Calculated properties

rVV10 predicts that Mo2Re2S7Se in P3m1 (at 1 GPa) has a density of electronic states g(E) within roughly 0.4 eV on either side of the Fermi level of 0.558 states/eV per atom.
MVS gives tetragonal Cu12Zn3Sn in P4/mmm (external pressure of 4 GPa) a density of electronic states g(E) within roughly 0.4 eV on either side of the Fermi level of 0.262 states/eV per atom.